Simulation summary

UPd5Al2 (I4/mmm, no. 139) / r2SCAN meta-GGA / absorptive part of the interband relative permittivity at 0.5 eV: 49 / absorptive part of the interband relative permittivity at 0.75 eV: 29 / absorptive part of the interband relative permittivity at 1 eV: 24 / absorptive part of the interband relative permittivity at 1.25 eV: 21 / absorptive part of the interband relative permittivity at 1.5 eV: 24 / absorptive part of the interband relative permittivity at 2 eV: 15
Rb2LiCoO4 (Fddd) / r2SCAN+U / effective electron mass in the b direction: 9.2 m_e / electron effective mass along the a axis: 15 m_e
TmCuW2O8 (P2/c) / r2SCAN meta-GGA / 46 component of the elastic stiffness tensor in Voigt notation: 13.1 GPa
AcBrF2 (Cmcm, no. 63) / r2SCAN meta-GGA / E(VB) − E(VB−1): 0.39 eV
CsTlCoI4 (P21/m, no. 11) / r2SCAN+U+rVV10 / principal component of the electric field gradient at the cesium site: -3.93 ×10²¹ V/m² / quadrupole asymmetry parameter for cesium: 0.55 / modulus of the cesium nuclear quadrupole coupling e²Qq/h: 0.326 MHz / highest Cs NQR frequency: 0.068 MHz / principal component of the electric field gradient at the thallium site: -2.48 ×10²¹ V/m² / quadrupole asymmetry parameter for thallium: 0.12
La5Ru3Al2 (I213) / r2SCAN meta-GGA / plasma energy ħω_p: 1.99 eV / rms band velocity at the Fermi level: 2.43 ×10⁵ m/s / ρλ: 32.0 ×10⁻¹⁶ Ω m²
ScW2Mn9 (C2) / r2SCAN meta-GGA / ρλ along the worst axis: 78.4 ×10⁻¹⁶ Ω m²
Na2MnTe2 (Ibam, no. 72) / r2SCAN+rVV10 / magnitude of the spin contribution to the manganese magnetic moment in the presence of SOC: 4.19 μ_B